Simulation summary

r2SCAN with half a core hole predicts that an O atom (neighbours Ga at 1.79 Å (which has 4 O), Ga at 1.89 Å (5 O), Ga at 2.00 Å (6 O)) in In-Ga-O in the amorphous phase (In:Ga at. ratio 1:2) (melt-quench model no. 2, without defects, 1 eV smearing, energy calibration from the experimental ZnO peak position) (remark: such values missed their lab check; a learned potential made the glass) has an onset of the O K-edge absorption (where the cross-section reaches 0.25 Mb) of 533.20 eV, a centroid of the O K-edge absorption (over 528 to 548 eV) of 539.30 eV, a peak energy of the O K-edge absorption (1st of 4 peaks) of 535.0 eV, a peak energy of the O K-edge absorption (2nd of 4 peaks) of 538.1 eV, a peak energy of the O K-edge absorption (3rd of 4 peaks) of 540.9 eV and a peak energy of the O K-edge absorption (4th of 4 peaks) of 545.5 eV.

LAK with a full core hole on r2SCAN geometries predicts that an O atom (neighbours Ga at 1.79 Å (which has 4 O), Ga at 1.80 Å (4 O)) in Ga-Zn-O in the amorphous phase (Ga:Zn at. ratio 1:1) (quenched sample #8, defects: none, rearranged to lower energy, broadening: 1 eV, energy calibration: measured ZnO peak) (remark: such values missed their lab check; a learned potential made the glass) has an onset of the O K-edge absorption (where the cross-section reaches 0.25 Mb) of 531.67 eV, a centroid of the O K-edge absorption (over 528 to 548 eV) of 538.50 eV, a peak energy of the O K-edge absorption (1st of 6 peaks) of 532.9 eV, a peak energy of the O K-edge absorption (2nd of 6 peaks) of 534.7 eV, a peak energy of the O K-edge absorption (3rd of 6 peaks) of 536.6 eV and a peak energy of the O K-edge absorption (4th of 6 peaks) of 539.2 eV.